Compound & Space group & Case & experiment & Functional & Remark & Result \\
\hline
Al1 B12 C2 & #8 & - & - & r2SCAN and HSE06 & - & highest polar LO phonon frequency 1185 cm⁻¹ \\
KLi6TaO6 & R-3m & electrons & - & r2SCAN + SOC & - & Seebeck coefficient at 600 K and a carrier concentration of 1e+18 cm⁻³ -783 μV K⁻¹; Seebeck coefficient at 600 K and a carrier concentration of 1e+19 cm⁻³ -585 μV K⁻¹; Seebeck coefficient at 600 K and a carrier concentration of 1e+20 cm⁻³ -386 μV K⁻¹; Seebeck coefficient at 600 K and a carrier concentration of 1e+21 cm⁻³ -187 μV K⁻¹ \\
Rb2Bi2(SeO3)3F2 & Cm & - & - & r2SCAN & - & strongest IR peak position 666 cm⁻¹; intensity of the strongest IR band 1704 km/mol; total IR intensity 11446 km/mol; highest polar LO phonon frequency 830 cm⁻¹ \\
NaCdSb & Pnma & - & - & r2SCAN+rVV10 & - & single-axis rms displacement u_rms (Na, 0 K) 0.079 Å; single-axis rms displacement u_rms (Cd, 0 K) 0.047 Å; single-axis rms displacement u_rms (Sb, 0 K) 0.043 Å \\
N2 Sr2 Zn1 & #139 & - & - & r2SCAN + SOC & The undoped crystal's own electrons and holes change the coefficient by 10 μV/K or more up to 10¹⁸ per cm³ at 900 K, and the second set's often at heavier doping and lower temperature too. Those values hang on the gap, and on giving electrons and holes the same relaxation time. r2SCAN usually makes a gap too narrow. HSE06 gives these bands a gap of 1.64 eV & carrier concentration n = p in the undoped material at 600 K 2.5e+15 cm⁻³; carrier concentration n = p in the undoped material at 900 K 2.4e+17 cm⁻³ \\
Ag6TaVS8 & P-4m2 & at 300 K & - & r2SCAN+rVV10 & - & lattice thermal conductivity κ_L in the a direction 1.2 W/(m·K); phonon thermal conductivity along b 1.2 W/(m·K); lattice thermal conductivity along [001] 1.3 W/(m·K) \\
Ho3 O6 Sc1 & #148 & temperature: 600 K & - & r2SCAN & - & cutoff frequency for 50% of the phonon heat transport in 100 nm grains 65 cm⁻¹; cutoff frequency for 90% of the phonon heat transport in 100 nm grains 139 cm⁻¹ \\
Ag1 In1 O8 S2 & #12 & - & - & r2SCAN & - & E_hull 4 meV atom⁻¹; cohesive energy E_c 4.24 eV atom⁻¹; theoretical density 4.24 g/cm³ \\
Ag1 K1 Te1 & #194 & - & - & r2SCAN+rVV10 & without LO-TO splitting & ω_max(Γ) 148 cm⁻¹ \\
spinel magnesium scandium sulfide & - & temperature: 300 K & - & r2SCAN & - & cutoff frequency for 50% of the phonon heat transport in 100 nm grains 76 cm⁻¹; cutoff frequency for 90% of the phonon heat transport in 100 nm grains 243 cm⁻¹ \\
Li1 Na3 O6 Te1 Zn1 & #5 & - & - & r2SCAN & - & phonon free energy at 50 K 62 meV atom⁻¹; phonon free energy at 100 K 61 meV atom⁻¹; phonon free energy at 200 K 53 meV atom⁻¹; phonon free energy at 298 K 37 meV atom⁻¹; phonon free energy at 600 K -50 meV atom⁻¹; phonon free energy at 1000 K -220 meV atom⁻¹ \\
scheelite zirconium germanate & - & O 1s core level & - & HSE06 & - & core-level binding energy referenced to the VBM 526.88 eV \\
CaAl4Te7 & Pmn21 & - & - & r2SCAN+rVV10 & - & root mean square displacement (RMSD) of Te along the crystallographic a axis at 298 K 0.118 Å; rms displacement of Te along the b axis at 298 K 0.133 Å; rms vibrational amplitude of tellurium in the c direction at 298 K 0.126 Å \\
I2 O15 S4 & #1 & n-type carriers & - & r2SCAN + SOC & - & Seebeck coefficient at 300 K and a carrier concentration of 1e+18 cm⁻³ -692 μV K⁻¹; Seebeck coefficient at 300 K and a carrier concentration of 1e+19 cm⁻³ -494 μV K⁻¹; Seebeck coefficient at 300 K and a carrier concentration of 1e+20 cm⁻³ -294 μV K⁻¹; Seebeck coefficient at 300 K and a carrier concentration of 1e+21 cm⁻³ -79 μV K⁻¹ \\
La1 O6 Sc1 Te1 & #163 & temperature: 300 K & - & r2SCAN & - & phononic part of the thermal conductivity 5.8 W/(m·K); isotope-pure lattice thermal conductivity (LTC) 5.8 W/(m·K); polycrystalline lattice thermal conductivity (100 nm grain size) 4.3 W/(m·K); thermal diffusivity of the lattice 2.6 mm²/s; constant-volume heat capacity 2.22 MJ/(m³ K); heat-capacity-weighted anharmonic phonon linewidth as a percentage of frequency 1.4 \\
Ba3NbP3O & Pnma & at 300 K & - & r2SCAN+rVV10 & - & phononic part of the thermal conductivity 2.4 W/(m·K); isotope-pure lattice thermal conductivity (LTC) 2.5 W/(m·K); polycrystalline lattice thermal conductivity (100 nm grain size) 1.5 W/(m·K); thermal diffusivity of the lattice 2.0 mm²/s; constant-volume heat capacity 1.25 MJ/(m³ K); heat-capacity-weighted anharmonic phonon linewidth as a percentage of frequency 2.1 \\
Y6MnSn2S14 & P3 & - & - & r2SCAN & - & phonon free energy at 50 K 36 meV atom⁻¹; phonon free energy at 100 K 33 meV atom⁻¹; phonon free energy at 200 K 16 meV atom⁻¹; phonon free energy at 298 K -11 meV atom⁻¹; phonon free energy at 600 K -136 meV atom⁻¹; phonon free energy at 1000 K -361 meV atom⁻¹ \\
alpha-SnF2 & C2/c & - & Debye temperature 198.4 K (monoclinic, single crystal, 293 K, from elastic constants, from Hill average velocities) & r2SCAN & - & phonon cutoff frequency 509 cm⁻¹; highest zone-center longitudinal optical phonon frequency 509 cm⁻¹; average phonon frequency 188 cm⁻¹; Debye temperature from the first moment of the phonon density of states 361 K; largest gap in the vibrational density of states (VDOS) 22 cm⁻¹; ZPE 35.0 meV atom⁻¹ \\
La2 Ni1 O6 Ti1 & #14 & - & - & r2SCAN+U & - & minimum titanium–oxygen bond distance d_min 1.96 Å; minimum nickel–oxygen bond distance d_min 2.07 Å; minimum lanthanum–oxygen bond distance d_min 2.40 Å \\
Mg1 Ni1 O3 & #148 & temperature: 600 K & - & r2SCAN+U & - & cutoff frequency for 50% of the phonon heat transport in 100 nm grains 144 cm⁻¹; cutoff frequency for 90% of the phonon heat transport in 100 nm grains 325 cm⁻¹ \\
BaGa₂O₄ (barium gallate) & #182 & n-type carriers & - & r2SCAN + SOC & - & maximum power factor divided by relaxation time at 300 K 2.6 ×10¹⁰ W/(m K² s); maximum power factor divided by relaxation time at 600 K 7.0 ×10¹⁰ W/(m K² s); maximum power factor divided by relaxation time at 900 K 13 ×10¹⁰ W/(m K² s) \\
Fe2 O14 P4 Sr1 & #2 & temperature: 300 K & - & r2SCAN+U & - & median heat-carrier MFP 8.2 nm; median v_g of heat-carrying phonons 2.8 km s⁻¹; median τ of heat-carrying phonons 3.0 ps \\
K₂PdF₆ (potassium hexafluoropalladate(IV)) & #164 & - & - & r2SCAN & - & phonon frequency ω of the mode with the highest Raman intensity 567 cm⁻¹; integrated intensity of the strongest Raman line as a percentage of the total 41; differential Raman cross section per unit volume of the strongest line 200 ×10⁻⁹ per cm per sr; differential Raman cross section per unit volume summed over all lines 480 ×10⁻⁹ per cm per sr; mean ε_∞ 2.45 \\
(NH₄)₂SrFe(CN)₆ & #14 & p-type transport & - & HSE06 + SOC & The holes are so heavy that they may hop rather than move in bands, which the calculation assumes & maximum power factor divided by relaxation time at 300 K 3.9 ×10¹⁰ W/(m K² s); maximum power factor divided by relaxation time at 600 K 4.3 ×10¹⁰ W/(m K² s); maximum power factor divided by relaxation time at 900 K 3.9 ×10¹⁰ W/(m K² s) \\